When tetragonal YScGe (space group I4/mmm, #139) is calculated with DFT (r2SCAN), the bulk modulus is 77 GPa.